Formula & Symmetry & Method & Shear elastic modulus [GPa] & Elastic modulus [GPa] \\
\hline
HgTiB & P63/mmc & DFT-r2SCAN & 65 & 167 \\